DFT results

We ran r²SCAN on a (001)-oriented Sc2TiN3 surface (P4/nmm) and found that its γ_surf is 1.31 J/m².

We ran RPBE on the (10-10) surface of HfTiN2 (P63/mmc) (slab: large) and found that its DFT (RPBE) adsorption energy for H* is -0.51 eV.

We ran r²SCAN on In5As3P2 (Imm2) and found that its crystallographic density D_x is 5.23 g/cm^3, its signed distance to the hull of all other phases (positive above) is 4 meV per atom and its cohesive energy (E_coh) is 3.12 eV per atom.

When CoGa2Al (Cmcm) is calculated with r²SCAN, the incompressibility is 119 GPa.